Computed values

portlandite CaH2O2; PBE+D3(BJ); lowest optical phonon at the zone centre (negative if imaginary) 249.8 cm⁻¹; mean electronic relative permittivity 2.734; long-wavelength refractive index (mean over directions) 1.653 [lab value: refractive index = 1.574 (at 589 nm)]
CrMo7N8 in P3m1; PET-OMat-S (machine-learned potential); lowest optical phonon at the zone centre (negative if imaginary) -89.39 cm⁻¹
C3Si7 in R3m; PET-MAD-S 1.6 (machine-learned potential); lowest optical phonon at the zone centre (negative if imaginary) 99.66 cm⁻¹
ScYN2 in P4/mmm; DFT (r2SCAN); lowest optical phonon at the zone centre (negative if imaginary) -136.5 cm⁻¹
Heusler Rh2CuSn in Fm-3m, +3.6% biaxial strain in the (001) plane; MACE-MPA-0 (machine-learned potential); lowest optical phonon at the zone centre (negative if imaginary) 140.6 cm⁻¹
RuCu2Al3 in Fmm2; MACE-MPA-0 (machine-learned potential); lowest optical phonon at the zone centre (negative if imaginary) -37.68 cm⁻¹
Li2AuP in P63/mmc; DFT-PBEsol; lowest optical phonon at the zone centre (negative if imaginary) 28.67 cm⁻¹
ZnSiO3 in Imm2, started as Cm; DFT (r2SCAN); lowest optical phonon at the zone centre (negative if imaginary) 110.3 cm⁻¹; mean electronic relative permittivity 3.752; long-wavelength refractive index (mean over directions) 1.937 [lab value: ZnSiO3 (amorphous): refractive index = 1.65 (at 589 nm)]
AlSb in Pmmn, +1.6% biaxial strain in the (100) plane, other dimensions held; DFT-PBEsol; lowest optical phonon at the zone centre (negative if imaginary) 23.59 cm⁻¹
Na2Zn2CS in P4mm; SevenNet-l3i5 (machine-learned potential); lowest optical phonon at the zone centre (negative if imaginary) 43.55 cm⁻¹
Cs2O6IBr in Cm; DFT-PBEsol; lowest optical phonon at the zone centre (negative if imaginary) 52.10 cm⁻¹; mean electronic relative permittivity 3.339; long-wavelength refractive index (mean over directions) 1.827
B2NP in R3m, -0.75% biaxial strain in the (0001) plane; PET-OMAD-S (machine-learned potential); lowest optical phonon at the zone centre (negative if imaginary) 284.2 cm⁻¹
PbSi5N8 in I-4; PET-MAD-S 1.6 (machine-learned potential); lowest optical phonon at the zone centre (negative if imaginary) 124.1 cm⁻¹
CoPt2Ni3 in Cm; MACE-MPA-0 (machine-learned potential); lowest optical phonon at the zone centre (negative if imaginary) 94.72 cm⁻¹
In3Al3N4P2 in Cm; PET-OMat-S (machine-learned potential); lowest optical phonon at the zone centre (negative if imaginary) 47.94 cm⁻¹
Sn3GeSi6 in R3m; GFN1-xTB (tight binding); lowest optical phonon at the zone centre (negative if imaginary) 30.45 cm⁻¹
Li2TiTeO6 in Pmm2; CHGNet 0.3.0 (machine-learned potential); lowest optical phonon at the zone centre (negative if imaginary) 94.17 cm⁻¹
Al4SbAs3 in P-43m, +1.5% biaxial strain in the (001) plane, other dimensions held; GFN1-xTB (tight binding); lowest optical phonon at the zone centre (negative if imaginary) 31.04 cm⁻¹
NiZnSn2 in P-3m1; PET-OMat-S (machine-learned potential); lowest optical phonon at the zone centre (negative if imaginary) 98.73 cm⁻¹
AlB3N3P in P3m1; PET-OMAD-S+D3(BJ) (machine-learned potential) (remark: doubtful: it relaxed to a cell whose proportions differ from the given one's by over 8%); lowest optical phonon at the zone centre (negative if imaginary) -62.04 cm⁻¹
Ti2SnO6 in C222; DFT-PBE; lowest optical phonon at the zone centre (negative if imaginary) -31.37 cm⁻¹; mean electronic relative permittivity 3.183
wurtzite AlAs, +1.2% biaxial strain in the (10-10) plane; DFT-PBEsol; lowest optical phonon at the zone centre (negative if imaginary) 68.95 cm⁻¹; mean electronic relative permittivity 9.690 [lab value: unstrained AlAs (F-43m): electronic permittivity = 8.16 (300 K)]
B2 TaMo, +1% biaxial strain in the (111) plane; SevenNet-l3i5 (machine-learned potential); lowest optical phonon at the zone centre (negative if imaginary) 150.9 cm⁻¹
IrCoNiSi6 in I4mm; MACE-MPA-0 (machine-learned potential); lowest optical phonon at the zone centre (negative if imaginary) 92.01 cm⁻¹
Sr2AlMnO5F in Pmmm; MACE-MPA-0 (machine-learned potential) (remark: not the ground state); lowest optical phonon at the zone centre (negative if imaginary) 99.51 cm⁻¹
Mg5Se2Te3 in I-4m2; DFT-PBEsol; lowest optical phonon at the zone centre (negative if imaginary) 38.55 cm⁻¹
Cs3Rb2Cl5 in P4/mmm; PET-MAD-S 1.6 (machine-learned potential); lowest optical phonon at the zone centre (negative if imaginary) 17.66 cm⁻¹
NbFe2Al in Fm-3m, on the lattice of VFe2Al; SevenNet-0 (machine-learned potential); lowest optical phonon at the zone centre (negative if imaginary) 198.9 cm⁻¹
TaRu2Al in P4/mmm, +1.8% shear strain between [100] and [001]; PET-OMat-S (machine-learned potential); lowest optical phonon at the zone centre (negative if imaginary) 126.5 cm⁻¹
wurtzite ZnSe in P63mc; revPBE+D3; lowest optical phonon at the zone centre (negative if imaginary) 46.17 cm⁻¹
YAg3C in Pm-3m; DFT (LDA); lowest optical phonon at the zone centre (negative if imaginary) -51.57 cm⁻¹
Ga6P5As in Cm; GFN1-xTB (tight binding); lowest optical phonon at the zone centre (negative if imaginary) 51.02 cm⁻¹